First-principles data

Compound  Functional  Remark  Thermochemical threshold at 0 K [eV]
gas-phase electron-impact dissociative ionization GeH2Br + e⁻ → Br⁺ + GeH2 + 2e⁻  CCSD(T)//ωB97X-D3(BJ)  not checked against measurements  14.06
the gas-phase ion-pair formation e⁻ + PO(OH) → P(OH)⁺ + O⁻ + e⁻  B2GP-PLYP-D3(BJ)//ωB97X-D3(BJ)  not checked against measurements  14.03
the gas-phase dissociative electron attachment e⁻ + GaCl2(NEt2) → GaCl(NEt2)⁻ + Cl  r²SCAN-D4//ωB97X-D3(BJ)  not checked against measurements  2.03
gas-phase dissociative electron attachment e⁻ + SiMe4 → SiMe3 + CH3⁻  CCSD(T)//ωB97X-D3(BJ)  not checked against measurements  3.88